First-principles data

Q: What does PBEsol on r²SCAN+rVV10 geometries give for Na-substituted SrTiO$_3$ perovskite (2 Na replacing Sr, 1 O vacancy, 8-f.u. cell) (lowest arrangement found, stress-free, space group P1, pseudocubic axes a ≤ b ≤ c) (remark: not checked against measurements; its symmetry isn't settled)?
A: The average Born effective charge of Sr along the a axis is 2.47 e, the average Sr Born charge Z* parallel to b is 2.42 e, the mean Born effective charge Z*$_{cc}$ of Sr is 2.61 e, the average Born effective charge of Na along the a axis is 1.12 e, the average Na Born charge Z* parallel to b is 1.17 e and the mean Born effective charge Z*$_{cc}$ of Na is 1.13 e.